Simulation summary

bare Cu(111) versus amorphous SiO2 with 4.1 OH per nm², initial uptake of HfCl4 after the inhibitor trimethoxy(phenyl)silane (100 Pa; a full layer wherever it stays), precursor at 10 Pa by transition-state theory on optB88-vdW//r²SCAN+rVV10 (no better than guessing on published processes) (remark: r2SCAN+rVV10 missed its lab check on sticking probabilities; first steps on ideal surfaces, not a film's selectivity; one patch of a glass that a learned potential made; the limits are for a further step that takes 1 s or no time; the slab has a lower form; this approach missed its lab check on selectivity) → lower limit of log_10[R_uptake(Cu(111))/R_uptake(SiO₂)] at 150 °C -8.1, lower limit of log_10[R_uptake(Cu(111))/R_uptake(SiO₂)] at 250 °C -9.6, lower limit of log_10[R_uptake(Cu(111))/R_uptake(SiO₂)] at 350 °C -10.5, upper limit of log10(R_Cu(111)/R_SiO₂) for uptake at 150 °C 0.0, upper limit of log10(R_Cu(111)/R_SiO₂) for uptake at 250 °C 0.0, upper limit of log10(R_Cu(111)/R_SiO₂) for uptake at 350 °C 0.1